Calculated properties

crystal & symmetry & case & method & thermoelectric power (TEP) at 300 K with doping of 1e+18 per cubic centimetre [μV K⁻¹] & thermoelectric power (TEP) at 300 K with doping of 1e+19 per cubic centimetre [μV K⁻¹] & thermoelectric power (TEP) at 300 K with doping of 1e+20 per cubic centimetre [μV K⁻¹] & thermoelectric power (TEP) at 300 K with doping of 1e+21 per cubic centimetre [μV K⁻¹] \\
\hline
CaTiO3 (calcium titanium trioxide) & Imma & electrons in the conduction band & r2SCAN with spin–orbit coupling & -576 & -380 & -202 & -88 \\